DFT results

gallium aluminum phosphide GaAl5P6 (Pm) by GGA-PBE (remark: doubtful: it includes the strain energy of another functional's geometry) => enthalpy of formation -0.60 eV/atom
AlInNSb (P3m1) by r2SCAN+SOC => enthalpy of formation -0.09 eV/atom
delta′-niobium mononitride (P63/mmc) by PET-MAD-S 1.6 (machine-learned potential) => enthalpy of formation -1.33 eV/atom; vs experimental value: NbN (phase not stated): formation enthalpy = -1.28 eV/atom (298 K)
ScB3N4 (Imm2) by PET-MAD-S 1.6 (machine-learned potential) (remark: doubtful: it includes the strain energy of another functional's geometry) => enthalpy of formation -1.06 eV/atom
Cd6STe5 (Cm) by GGA-PBE => enthalpy of formation -0.47 eV/atom
Mn2IrPd intermetallic (P4/mmm) by GGA-PBE => enthalpy of formation -0.20 eV/atom
magnesium tin arsenide MgSnAs2 (P3m1) by SevenNet-l3i5 (machine-learned potential) => enthalpy of formation -0.28 eV/atom
W3Ta2C2N3 (Pm) by SevenNet-l3i5 (machine-learned potential) => enthalpy of formation -0.46 eV/atom
TiNbCaSrO6 (F-43m) by WC (remark: doubtful: it includes the strain energy of another functional's geometry) => enthalpy of formation -3.17 eV/atom
Ba2S3 (I41md) by GGA-PBE => enthalpy of formation -1.62 eV/atom
platinum selenide PtSe (Fm-3m) by SCAN (remark: doubtful: it includes the strain energy of another functional's geometry) => enthalpy of formation -0.05 eV/atom
lanthanum scandate (P3m1) by AM05 (remark: doubtful: it includes the strain energy of another functional's geometry) => enthalpy of formation -3.51 eV/atom
PbZnS2 (P63mc) by r2SCAN+rVV10 => enthalpy of formation -0.76 eV/atom
gallium aluminum nitride GaAl5N6 (P3m1) by GGA-PBEsol => enthalpy of formation -1.35 eV/atom
AsGaS2Te (Imm2) by GGA-PBEsol => enthalpy of formation -0.14 eV/atom
CoCu intermetallic (Fd-3m) by GGA-PBEsol => enthalpy of formation 0.14 eV/atom
Ba2FeNbO6 (P4/mmm) by r²SCAN (remark: doubtful: it includes the strain energy of another functional's geometry) => enthalpy of formation -2.76 eV/atom
Co2GeSi (Pmn21) by PET-OMat-S (machine-learned potential) => enthalpy of formation -0.35 eV/atom
Sn2GeGa5 (P3m1) by BLYP (remark: doubtful: it includes the strain energy of another functional's geometry) => enthalpy of formation 0.15 eV/atom
TaGeSi (I4mm) by SevenNet-0 (machine-learned potential) => enthalpy of formation -0.21 eV/atom
Ga2PSb (P-4m2) by r2SCAN+rVV10 => enthalpy of formation -0.28 eV/atom
ZnCaNI (R3m) by PET-MAD-S 1.6+D3(BJ) (machine-learned potential) => enthalpy of formation -0.83 eV/atom
titanium vanadium silicide TiVSi2 (Pmmm) by SCAN => enthalpy of formation -0.41 eV/atom
BaSeO4 (F-43m) by GGA-PBEsol => enthalpy of formation -1.55 eV/atom; vs experimental value: BaSeO4 (Pnma): formation enthalpy = -280 kcal/mol (298 K)
sodium germanate (Cmc21) by revTPSS (remark: doubtful: it includes the strain energy of another functional's geometry) => enthalpy of formation -1.82 eV/atom
Sc2AsN (Cm) by PET-OMAD-S (machine-learned potential) => enthalpy of formation -1.38 eV/atom
Zn2Sn2Se3Te (P4/mmm) by r²SCAN => enthalpy of formation -0.33 eV/atom
VTaCN (P4/mmm) by PET-OMat-S (machine-learned potential) => enthalpy of formation -0.78 eV/atom
AlGa2BP4 (P3m1) by PET-OMAD-S (machine-learned potential) => enthalpy of formation -0.25 eV/atom
cesium lithium tantalum oxide CsLiTa2O6 (Pmm2) by GGA-PBEsol => enthalpy of formation -2.62 eV/atom
L12 Fe3Pt (Pm-3m) by MACE-MPA-0 (machine-learned potential) => enthalpy of formation -0.07 eV/atom
InBSb2 (R3) by r2SCAN+D3(BJ) (remark: doubtful: it includes the strain energy of another functional's geometry) => enthalpy of formation 0.34 eV/atom